First-principles data

| compound | symmetry | functional | result |
|---|---|---|---|
| ScZr4Ni5Sn5 | R3m | r²SCAN | small-sphere absorption in water over the 400–700 nm range 7.6 μm²/μm³; small-sphere absorption in water over the 700–1350 nm range 1.6 μm²/μm³ |
| Ni4Cu | I4/m | r²SCAN | 3d-projected local density of states at the Fermi level per eV per nickel atom 1.00; 3d-projected local density of states at the Fermi level per eV per copper atom 0.25 |